{"compound": "scandium silver telluride ScAgTe2", "space_group": "P-421m", "system": "(001) face, 13.7 Å film", "method": "DFT (LDA)", "conduction band minimum below the vacuum level [eV]": 4.51}
{"compound": "Pb2AgClBr4", "space_group": "C2/m", "system": "(100) face, 17.8 Å film", "method": "DFT-PBEsol", "conduction band minimum below the vacuum level [eV]": 4.42}
{"compound": "ordered BiSbS1.5Se1.5", "system": "Sn substitutional on Sb (6-fold site) in a sheet, 1 in 12", "method": "DFT-HSE06", "remark": "doubtful", "conduction band minimum below the vacuum level [eV]": 4.53}
{"compound": "lithium oxide LiO", "space_group": "Pnma", "system": "(001) face, 12.3 Å film", "method": "DFT-HSE06", "conduction band minimum below the vacuum level [eV]": 0.99}
{"compound": "lutetium telluride Lu2Te3", "space_group": "Fddd", "system": "(100) face, 8.4 Å film", "method": "WC", "conduction band minimum below the vacuum level [eV]": 3.92}
{"compound": "Au2RbPSe4", "space_group": "I222", "system": "(010) face, 16.0 Å film", "method": "HISS", "conduction band minimum below the vacuum level [eV]": 3.25}
{"compound": "TlLuPo2", "space_group": "R-3m", "system": "(11-20) face, 4.4 Å film", "method": "WC", "conduction band minimum below the vacuum level [eV]": 3.45}
{"compound": "HBiSe2O6", "space_group": "Cmc21", "system": "sheet, 1 layer", "method": "rVV10", "remark": "doubtful", "conduction band minimum below the vacuum level [eV]": 2.98}
{"compound": "Rb2N3I", "space_group": "P4/mbm", "system": "(100) face, 15.5 Å film", "method": "MS1", "conduction band minimum below the vacuum level [eV]": 0.90}
{"compound": "francium iridium fluoride Fr3IrF6", "space_group": "Fm-3m", "system": "(110) face, 13.6 Å film", "method": "HSE12s", "remark": "doubtful: the cells may differ in a second way, such as a distortion that only some of them made, so their differences needn't come from the stated change", "conduction band minimum below the vacuum level [eV]": 1.51}
{"compound": "zinc indium sulfide ZnIn2S4", "space_group": "P63mc", "system": "sheet, 1 layer", "method": "HSEsol", "remark": "doubtful", "conduction band minimum below the vacuum level [eV]": 6.67}
{"compound": "indium gallium nitride InGa5N6", "space_group": "C2", "system": "(100) face, 14.6 Å film", "method": "DFT-HSE06", "conduction band minimum below the vacuum level [eV]": 4.04}
{"compound": "β-RbSiH3", "system": "(100) face, 13.8 Å film", "method": "DFT-r2SCAN", "conduction band minimum below the vacuum level [eV]": 1.87}
{"compound": "ordered Cd0.6Zn0.4S0.4Se0.6", "space_group": "R3m", "system": "(11-20) face, 8.2 Å film", "method": "DFT-PBEsol", "conduction band minimum below the vacuum level [eV]": 4.17}
{"compound": "rubidium calcium fluoride RbCaF3", "space_group": "P4/mbm", "system": "(101) face, 14.5 Å film", "method": "SCAN+rVV10", "conduction band minimum below the vacuum level [eV]": 1.62}
{"compound": "tin platinum oxide SnPt2O6", "system": "sheet", "method": "DFT (LDA)", "conduction band minimum below the vacuum level [eV]": 5.58}
{"compound": "MgSbSe2Br", "system": "(110) film, about 11 Å thick (on the ordered crystal's own axes), with I for the outermost Br", "method": "DFT-HSE06", "conduction band minimum below the vacuum level [eV]": 3.96}
{"compound": "Mg2SeTe", "space_group": "P4/mmm", "system": "(110) surface, 17.1 Å film", "method": "mBEEF", "conduction band minimum below the vacuum level [eV]": 3.96}
{"compound": "Ba3Sc2Bi4", "space_group": "C2/m", "system": "(110) surface, 13.8 Å film", "method": "DFT-PBEsol", "conduction band minimum below the vacuum level [eV]": 2.96}
{"compound": "ZnSiSb2", "space_group": "I-42d", "system": "(110) surface, 10.7 Å film", "method": "DFT-PBEsol", "conduction band minimum below the vacuum level [eV]": 4.47}
{"compound": "lanthanum vanadium oxide LaVO4", "space_group": "P4/nbm", "system": "(100) face, 11.5 Å film", "method": "HISS", "conduction band minimum below the vacuum level [eV]": 3.51}
{"compound": "diamond cubic Si", "space_group": "Fd-3m", "system": "(311) surface, 6.6 Å film, hydrogen-capped", "method": "HISS", "conduction band minimum below the vacuum level [eV]": 3.05}
{"compound": "plattnerite (PbO2)", "system": "(100) face, 12.5 Å film", "method": "DFT (LDA)", "conduction band minimum below the vacuum level [eV]": 7.76}
{"compound": "AuAsO4", "space_group": "I-4", "system": "(100) face, 15.1 Å film", "method": "DFT-r2SCAN", "conduction band minimum below the vacuum level [eV]": 6.22}